Calculated properties

tetragonal Zr4NbC4 in #87 / DFT (PBEsol) / lowest optical phonon at the zone centre (negative if imaginary): 176.7 cm⁻¹
beta-Nb2C in #162, Sc_Nb defect, site fraction 1/18 / DFT (LDA) (remark: doubtful: it includes the strain energy of another functional's geometry) / substitution energy: 0.43 eV
triclinic Ge6TeSe3S2 in #1 / rev-vdW-DF2 / hole mass (harmonic mean over directions): 0.198 m_e / energy of mixing from Ge6TeSe5 and Ge6TeS5 in the Cm structure: 2.026 meV/atom
monoclinic CsAg3Te2 in #12 / DFT (r2SCAN) / volume: 39.4 Å³ per atom
trigonal ZrMo2SiC4 in #156, Ta_Zr defect, site fraction 1/4 / HISS / density of states within about 0.4 eV of the Fermi level: 0.176 states/eV per atom
hexagonal Ta4Nb3N7 in #187, O_N defect (site 3 of 4), 14.3% O substitution / hybrid DFT (HSE06) / calculated gap between filled and empty levels: 0.000 eV
orthorhombic PbSn2S2Se in #36, (110) surface, film thickness 17.0 Å / rev-vdW-DF2 (remark: doubtful: the cells may differ in a second way, such as a distortion that only some of them made, so their differences needn't come from the stated change) / electron affinity: 3.73 eV
Y3ScO6 in R-3, Mn substituting for Y, 8.33% Mn / WC / net spin moment of the cell: 4 μB / largest spin moment on one atom: 3.613 μB